Simulation summary

Sn2W2MoS10, sheet
functional: DFT-PBEsol
WF: 5.73 eV

niobium(IV) selenide (NbSe$_2$), 2D sheet, uniaxially strained by +3% along a shortest lattice vector, transverse dimensions unchanged
functional: DFT-r2SCAN
WF: 5.06 eV

GeSc$_2$Te$_4$, 2D sheet, under an in-plane biaxial strain of +1.2%
functional: rev-vdW-DF2
remark: doubtful
WF: 5.05 eV

NaF$_2$, 2D sheet
functional: DFT (LDA)
remark: doubtful
WF: 6.84 eV